{"formula": "diamond (C)", "case": "Be substitutional, charge 0, spin 1, about Cs symmetry, nucleus: C with 4 C at 1.53 to 1.55 Å, 2.41 Å from the atom with the most spin, mean of 6 alike", "xc": "DD-PBE0 on HSE06 geometries", "¹³C Fermi contact term a [MHz]": 8.81, "dipolar ¹³C hyperfine coupling constant T (A∥ = a_iso + 2T) [MHz]": 2.69, "net unpaired spin inside the atomic Voronoi polyhedron [electrons]": 0.038}
{"formula": "4H-SiC", "sg": "P63mc", "case": "Mg incorporated on the Si sublattice complexed with F in an interstitial position, 4H polytype, charge +1, spin 1, on the quasi-cubic site of Si, about Cs symmetry, nucleus: C with 4 Si at 1.88 to 1.90 Å, 2.82 Å from the atom with the most spin, mean of 2 alike", "xc": "HSE06", "¹³C Fermi contact term a [MHz]": 6.67, "dipolar ¹³C hyperfine coupling constant T (A∥ = a_iso + 2T) [MHz]": 3.42, "net unpaired spin inside the atomic Voronoi polyhedron [electrons]": 0.059, "site-projected net spin of s character (PAW sphere) [electrons]": 0.003, "p-projected spin magnetization within the atom's PAW sphere [electrons]": 0.035}